Formula & System & Theory & Remark & Result \\
\hline
In-Ga-Zn oxide (amorphous, 5:1:3 metal atomic ratio) & defectless & LAK on r2SCAN geometries & such values missed their lab check, which had only other elements; a learned potential made the glass & mean size of the quadrupole coupling C_Q of ¹¹⁵In (mean over 4 quenched samples) 193 MHz; mean size of the quadrupole coupling C_Q of ¹¹⁵In (lowest of 4 quenched samples) 176 MHz; mean size of the quadrupole coupling C_Q of ¹¹⁵In (highest of 4 quenched samples) 205 MHz; scatter (1σ) of the mean size of the quadrupole coupling C_Q of ¹¹⁵In (over 4 quenched samples) 12 MHz \\
substitutional aluminum on an nickel site in a-Ni50Zr50 & mean of the per-site values & PBEsol on r2SCAN geometries & the same calculation in r2SCAN missed its lab check; a learned potential made the glass; some hops differ from the host atom's; only 2 sites gave a value; sites were chosen for an easy hop of the host's atom & activation energy of the vacancy hop relative to Ni's own (barrier difference less binding) -0.25 eV \\
4H-carborundum & Si vacancy, polytype 4H, cubic (k) Si lattice site, charge state q = +2 & DFT (PBEsol) & rough, as its electronic state depends on the k-points; a lower structure may have been missed; this charge state may not be the stable one & distance from the vacant site to C (the 3 nearest C) 2.12 Å; distance from the vacant site to C (the 4th nearest C) 2.16 Å \\
alpha-aluminum(III) oxide & N_{O} center, charge 0, spin 1/2, about C2 symmetry, nucleus: Al with 6 O at 1.85 to 2.02 Å, 4.69 Å from the atom with the most spin, mean of 2 alike & DD-PBE0 on HSE06 geometries & the isotropic part lacks core polarization & isotropic ²⁷Al hyperfine coupling a 2.72 MHz; axial ²⁷Al hyperfine coupling b (A∥ = a + 2b) 0.70 MHz \\